Calculated properties

Sb2AlAs3 (P3m1) was studied in PBEsol, where its mean nearest-neighbor separation equals 2.576 Å and its cell parameter a equals 3.949 Å.